DFT results

Task: estimate the MS0 result for the (11-20) surface of HgZn2Se2Te (space group P3m1) (6.3 Å film).
Answer: ionization energy 5.56 eV

Task: estimate the HSE06 hybrid DFT result for a Sc atom occupying a Be lattice site (site 2 of 2) in BeP2 (space group C2/c) (1 in 8) (remark: doubtful: it includes the strain energy of another functional's geometry).
Answer: substitutional energy 1.52 eV

Task: estimate the PET-OMAD-S (machine-learned potential) result for a Ge atom occupying a Sb lattice site (site 1 of 3) in Ba2AgZn3Sb4 (space group C222) (1 in 12) (remark: doubtful).
Answer: substitutional energy 0.18 eV

Task: estimate the HSE06 hybrid DFT result for an As atom occupying a Sn lattice site in Pd2CuSn (space group P4/mmm) (1 in 8).
Answer: density of states within about 0.4 eV of the Fermi energy 0.400 states/eV per atom

Q: What does r2SCAN+rVV10 give for CaGa2AsPO7 (space group R3) (remark: doubtful: it includes the strain energy of another functional's geometry)?
A: The E_form is -2.14 eV per atom.

Task: estimate the mBEEF result for the (010) surface of MgBe2Te3 (space group Cc) (18.9 Å film).
Answer: electron affinity 3.13 eV

Q: What does SG4 give for a Ga atom occupying a Sn lattice site in Pt6PdSn (space group P4/mmm) (1 in 4)?
A: The density of states within about 0.4 eV of the Fermi energy is 0.989 states/eV per atom.

Task: estimate the SevenNet-l3i5 (machine-learned potential) result for the (11-20) surface of Nb4SnC2P (space group P-6m2) (4.9 Å film).
Answer: surface formation energy 1.95 J m⁻²

Task: estimate the MACE-MPA-0 (machine-learned potential) result for the (100) surface of Y5SiSe4 (space group I4/m) (18.1 Å film).
Answer: surface formation energy 0.86 J m⁻²

Q: What does vdW-DF3-opt1 give for Ca substituting for Mg (next to 5 Mg, 8 Rh and 1 Sc) in Mg4ScRh5 (space group P4/mmm) (1 in 16)?
A: The density of states within about 0.4 eV of the Fermi energy is 0.567 states/eV per atom.

Q: What does r2SCAN meta-GGA give for GaAlSSe2 (space group Cc)?
A: The E_form is -0.92 eV per atom.

Task: estimate the DFT (PBEsol) result for ordered In0.6Ga0.4As0.3P0.5Sb0.2 (space group Cm).
Answer: calculated electronic band gap 0.00 eV